* Ge2 Ir2 Sr1 (space group I4/mmm, no. 139), element: Ge: PBEsol, harmonic single-axis r.m.s. vibration amplitude of germanium at 298 K calculated with the PBEsol functional 0.071 Å